splitting of chemisorbed CHC into adsorbed C2 and a hydrogen adatom on Al-terminated Ni$_{2}$Al$_{3}$(10$\bar{1}$1) / optB88-vdW//rev-vdW-DF2 (remark: not checked against measurements) / Δ$_{r}$E for separately adsorbed species 0.23 eV
Mo (Im-3m), cleavage through a sheet of Cr on Mo sites in the (100) plane, 2.52 Cr per nm² or 1 per 4 primitive cells of the plane, neutral cell, cut between atomic planes 1.58 Å apart / RPBE on rescaled r2SCAN geometries (remark: not checked against measurements; may be of another magnetic state) / Griffith work of fracture after relaxation (both fracture surfaces together) 5.76 J m⁻²
amorphous Ti45Si30N25, melt-quenched, atoms at rest / LDA + Kubo-Greenwood on PBEsol geometries (remark: the same calculation in r2SCAN missed its lab check on glasses; quenched so fast that a real film may be bonded otherwise; a learned potential made the glass) / zero-temperature resistivity 210 uOhm cm
amorphous In-Ga-Zn oxide (In:Ga:Zn = 10:1:1), In atom (neighbours O at 2.09, 2.12, 2.12, 2.13, 2.25 and 2.46 Å; nearest metal In at 3.10 Å; 2.59 Å from the defect) at interstitial H (charge +1; as a hydroxyl; nearest metals In at 2.5 Å, In at 2.6 Å, In at 2.6 Å, In at 2.8 Å and In at 3.1 Å) / r2SCAN meta-GGA (remark: such values missed their lab check, which had only other elements; a learned potential made the glass; includes a lasting rearrangement of the glass) / indium-115 quadrupolar coupling C_Q 221 MHz / η$_{Q}$ 0.27
copper (Fm$\bar{3}$m), Si adatom on the (111) surface, surface: vicinal (332) (unreconstructed), step: B (close-packed, triangular microfacet), terrace width: 11.7 Å, coverage: 1 Si/7.6 Å of step, adsorption site: mid-terrace, coordination: 3 Cu_terrace / RPBE on rescaled PBEsol geometries (remark: not checked against measurements) / ΔE vs. lowest-energy terrace site 0.04 eV
free-standing Hf$_{0.5}$Zr$_{0.5}$O$_{2}$ slab (parent phase: tetragonal P42/nmc, orientation: (110), cation layers: 6), -1.5% equibiaxial strain, adsorbate-free, plane-by-plane Hf/Zr alternation, hkl relative to a 3.6 × 3.6 × 5.2 Å cell / r2SCAN+rVV10 (remark: not checked against measurements; it may have no barrier to the lower form; only metastable) / energy relative to the most stable structure found for this film 148 meV per cation
Ru(CO)$_{5}$/RuAl(110) with mixed Al/Ru termination / rev-vdW-DF2 (remark: a pose with a barely broken bond is lower; some starts fell apart, so it may be short-lived) / shortest adsorbate-to-substrate Ru–Al bond distance 2.65 Å / nearest-neighbor distance from adsorbate Ru to surface Ru 2.82 Å / shortest adsorbate-to-substrate C–Ru bond distance 2.00 Å / shortest adsorbate-to-substrate C–Al bond distance 2.24 Å / shortest adsorbate-to-substrate O–Ru bond distance 2.24 Å / longest Ru–C bond in the adsorbed species 2.19 Å
amorphous gallium-zinc oxide (1:5 Ga:Zn), O atom (bonded to 4 Zn at 2.01 to 2.06 Å), pristine structure from quench run 4 / r2SCAN with semicore states (remark: such values missed their lab check; a learned potential made the glass) / oxygen-17 quadrupolar coupling C_Q -1.92 MHz